{"formula": "reaction CH2C* → CHC* + H* on Si-terminated ZrSi2(021) (axes c < a < b)", "xc": "RPBE//rev-vdW-DF2", "remark": "not checked against measurements", "energy change of the surface reaction, each species adsorbed on its own [eV]": 0.07}
{"formula": "I-transfer step from adsorbed CH2CH2I to the Ir(111) surface, CH2CH2I* → C2H4* + I*", "xc": "RPBE//rev-vdW-DF2", "remark": "not checked against measurements", "energy change of the surface reaction, each species adsorbed on its own [eV]": -1.31}
{"formula": "step in which adsorbed NH3 and adsorbed Cl react to give adsorbed NH2 and adsorbed HCl on Co(0001)", "xc": "r²SCAN+rVV10//rev-vdW-DF2", "remark": "not checked against measurements", "energy change of the surface reaction, each species adsorbed on its own [eV]": 1.91}
{"formula": "bare Ru(0001) slab", "case": "reaction Ru(tmm)(CO)3 → C7H5O3Ru* + H* (by C-H scission; Ru(tmm)(CO)3 = tricarbonyl(trimethylenemethane)ruthenium) at a full inhibitor layer of 1,3-dimethylimidazol-2-ylidene (bound by IMe → C5H7N2* + ½ H2; 3.8 per nm²), less one molecule per cell,, 1.57 nm² supercell", "xc": "optB88-vdW//r²SCAN+rVV10", "remark": "not checked against measurements", "ΔE_rxn (separated reactants → adsorbed products) [eV]": -0.71}
{"formula": "bare W(110) slab", "case": "reaction [C3H7O]* + Hf(NMe2)4 → NMe2* + [C3H7O]Hf(NMe2)3 (Hf(NMe2)4 = tetrakis(dimethylamido)hafnium) at a full inhibitor layer of isopropanol (bound by iPrOH → C3H7O* + ½ H2; 4.0 per nm²), less one molecule per cell,, 1.48 nm² supercell", "xc": "r²SCAN+rVV10", "remark": "not checked against measurements", "ΔE_rxn (separated reactants → adsorbed products) [eV]": -0.55, "E(separated products) − E(separated reactants) [eV]": -0.15}
{"formula": "amorphous HfO2 surface with an OH density of 6.7 nm⁻²", "case": "reaction O-H* + Hf(NMe2)4 → O-Hf(NMe2)3* + HNMe2 (Hf(NMe2)4 = tetrakis(dimethylamido)hafnium) at a full inhibitor layer of trichloro(propyl)silane (bound by Si(nPr)Cl3 + H* → SiC3H7Cl2* + HCl; 2.5 per nm²), 1.19 nm² supercell", "xc": "ωB97M-V//r²SCAN+rVV10", "remark": "not checked against measurements; a surface atom is drawn up, over an unknown barrier; one patch of a glass that a learned potential made; other bonds change too", "ΔE_rxn (separated reactants → adsorbed products) [eV]": -1.22}
{"formula": "I-transfer step from adsorbed SiI2(CH3)2 to the Mo(110) surface, SiI2(CH3)2* → SiI(CH3)2* + I*", "xc": "rev-vdW-DF2", "remark": "not checked against measurements", "energy change of the surface reaction, each species adsorbed on its own [eV]": -0.45}
{"formula": "the reaction PF2* → PF* + F* on Rh(111)", "xc": "r²SCAN+rVV10//rev-vdW-DF2", "remark": "not checked against measurements; the slab's lower magnetic state isn't used", "energy change of the surface reaction, each species adsorbed on its own [eV]": 0.25}